{"compound": "diamond-cubic Ge", "space_group": "Fd-3m", "system": "C_Ge-V_Ge associate, at the measured lattice, charge -3, spin 1/2, about Cs symmetry, nucleus: Ge with 4 Ge at 2.45 Å, 6.43 Å from the atom with the most spin, mean of 3 alike", "method": "HSE06", "remark": "the isotropic part lacks core polarization", "⁷³Ge A-tensor principal component with the smallest absolute value [MHz]": -1.33, "⁷³Ge hyperfine principal value A_2 (ordered by magnitude) [MHz]": -1.34, "principal ⁷³Ge HFCC of greatest magnitude [MHz]": -3.02}